Calculated properties

We ran r²SCAN on NiTiO₃ (nickel titanium oxide) (space group R3) (remark: doubtful: two programs disagree under PBEsol) and found that its energy measured from that of the R32 ordering with an unlike-pair fraction of 88% is 16.07 meV atom⁻¹.